Simulation summary

hexagonal BeKAs [P6_3/mmc] by a fit to the RPA's screening (on r2SCAN's bands) -> inverse range of the screening 1.17 Å⁻¹
rhombohedral WTe3O12 [R-3] by a fit to the RPA's screening (on r2SCAN's bands) -> inverse range of the screening 1.40 Å⁻¹
LuBO3 [P31] by a fit to the RPA's screening (on r2SCAN's bands) -> inverse range of the screening 1.50 Å⁻¹
SrNiTeO6 [P312] by a fit to the RPA's screening (on r2SCAN's bands) -> inverse range of the screening 1.36 Å⁻¹
monoclinic TiAlGaZnN4 [Pc] by a fit to the RPA's screening (on r2SCAN's bands) -> inverse range of the screening 1.40 Å⁻¹
orthorhombic TaIrY2O7 [Imma] by a fit to the RPA's screening (on r2SCAN's bands) -> inverse range of the screening 1.43 Å⁻¹
orthorhombic tellurium trioxide [Pnma] by a fit to the RPA's screening (on r2SCAN's bands) -> inverse range of the screening 1.41 Å⁻¹